DFT results

Within r2SCAN, for the best-conducting or the mean polarisation, tetragonal Ni5InAs (P4/mmm, tetragonal) (remark: above a zero of ε1 at 0.34 eV that is too damped to count) is found to have an energy of the lowest plasmon for the best-conducting or the mean polarisation of 14.90 eV.